At the r2SCAN+rVV10 level, RbLiTiI$_6$ [P312] shows a nearest neighbours (Ti–I) of 2.76 Å, a nearest neighbours (Li–I) of 2.92 Å and a nearest neighbours (Rb–I) of 3.57 Å.
At the r2SCAN+rVV10 level, KTlB$_2$Br$_8$ [R$\bar{3}$] shows a nearest neighbours (B–Br) of 2.00 Å, a nearest neighbours (K–Br) of 3.31 Å and a nearest neighbours (Tl–Br) of 3.47 Å.
At the r2SCAN+U level, CrSnF$_4$ [I4$_1$md] shows a nearest neighbours (Cr–F) of 2.00 Å and a nearest neighbours (Sn–F) of 2.24 Å.
At the r2SCAN+rVV10 level, CsZnUS$_3$ [Cmcm] shows a nearest neighbours (Zn–S) of 2.30 Å, a nearest neighbours (U–S) of 2.82 Å and a nearest neighbours (Cs–S) of 3.52 Å.